Calculated properties

compound & space group & system & method & remark & result \\
\hline
hexagonal ordered Ta$_{0.5}$Nb$_{0.5}$C & P$\bar{6}$m2 & (11$\bar{2}$0)-oriented surface, thickness t = 9.2 Å & r²SCAN & - & DOS within ~0.2 eV of E$_{F}$ 0.311 states/eV per atom \\
orthorhombic Fe$_{2}$PtPd & Pmmm & (110)-oriented surface, thickness t = 6.5 Å & PBEsol & - & DOS within ~0.2 eV of E$_{F}$ 0.875 states/eV per atom; DOS spin polarization near E$_{F}$ -64.55 %; maximum site-projected spin moment 3.011 Bohr magnetons \\
fluorite-type CoSi$_{2}$ & Fm$\bar{3}$m & (111)-oriented surface, thickness t = 12.2 Å & WC & - & DOS within ~0.2 eV of E$_{F}$ 0.511 states/eV per atom \\
hexagonal W$_{2}$MoN$_{3}$ & P$\bar{6}$m2 & (11$\bar{2}$0)-oriented surface, thickness t = 7.1 Å & PBEsol & - & DOS within ~0.2 eV of E$_{F}$ 0.583 states/eV per atom \\
Tl & P63/mmc & (11-20) surface, 6.9 Å film & PBEsol & doubtful & DOS within ~0.2 eV of E$_{F}$ 0.438 states/eV per atom \\
ordered ThSi$_{0.5}$Ge$_{0.5}$ & - & film with its surfaces parallel to the (010) planes, thickness t ≈ 12 Å (ordered-cell indices), Sc substitution at the outermost Th sites & PBEsol & - & DOS within ~0.2 eV of E$_{F}$ 0.934 states/eV per atom \\
monoclinic Hf$_{2}$ZrMoC$_{4}$ & C2/m & - & PBE & - & DOS within ~0.2 eV of E$_{F}$ 0.358 states/eV per atom \\
orthorhombic AgCu$_{2}$Sn & Cmcm & (001)-oriented surface, thickness t = 8.8 Å & PBEsol & - & DOS within ~0.2 eV of E$_{F}$ 0.304 states/eV per atom \\